Calculations on monoclinic CSi2O6 (space group C2) with mBJ yield a direction-averaged hole mass mh (harmonic mean) of 3.266 mₑ. Calculations on L12 TaCo3 (space group Pm-3m) (-0.75% biaxial strain in the (110) plane) with CHGNet 0.3.0 (machine-learned potential) yield an E_strain of 1.324 meV/atom and a mean in-plane stress (negative in compression) of -2.389 GPa. With PBE, we obtain for cubic tungsten trioxide (WO3) (space group Pm-3m) (-1% uniaxial strain along [110]) (remark: doubtful) a conduction-band effective mass of 0.24 mₑ. In experiments on unstrained WO3 (P21/c), the electron mass is 0.9 m_e (298 K, approximate value). Calculations on orthorhombic TaTi3Si4 (space group Pmmm) (-0.8% uniaxial strain along [100]) with PET-OMAD-S (machine-learned potential) yield a volume of 14.5 Å3/atom. With PBEsol, we obtain for Cu2O (space group Pn-3m) a calculated direct gap Eg,dir of 0.550 eV. Experiment gives it a band gap of 2.2 eV (0 K). Calculations on NaSeH (space group Pbcm) with PBE0@PBE yield a calculated VBM–CBM gap of 4.02 eV. With PBE, we obtain for MgCd2Zn3O6 (space group P3m1) (+1% biaxial strain in the (0001) plane) a conduction-band effective mass of 0.13 mₑ. With MACE-MPA-0 (machine-learned potential), we obtain for orthorhombic Ge2SnSiO8 (space group Immm) (-1.6% biaxial strain in the (010) plane) an E_strain of 9.650 meV/atom and a mean in-plane stress (negative in compression) of -9.977 GPa.